Computed values

* wolframite-type GaTaO4, tungsten substitutional on tantalum: DD-RSH-CAM transition level above valence band (+1/0) 4.21 eV, transition level below conduction band (+1/0) 2.14 eV, transition level above valence band (0/-1) 4.72 eV, transition level below conduction band (0/-1) 1.64 eV, transition level above valence band (-1/-2) 5.53 eV, transition level below conduction band (-1/-2) 0.82 eV
* In6TeO12 (space group R-3), tin substitutional on indium: r2SCAN with HSE06 band edges transition level above valence band (+1/0) 2.86 eV, transition level below conduction band (+1/0) 0.01 eV